Calculated properties

SiF3CH3* decomposition to SiF2CH3* + F* on the Si termination of C49-TiSi2(021) in the a < c < b cell setting
functional: harmonic transition-state theory on rev-vdW-DF2
remark: this method missed its lab check on barriers; DFT didn't follow the whole path
log10 of the forward rate constant in s⁻¹ (200 °C): 4.8
log10 of the forward rate constant in s⁻¹ (300 °C): 6.0
log10 of the forward rate constant in s⁻¹ (400 °C): 6.8
log10 of the backward rate constant in s⁻¹ (300 °C, per site at unit coverages): 4.2
log10 of the reaction probability per collision from the gas (300 °C): -7.3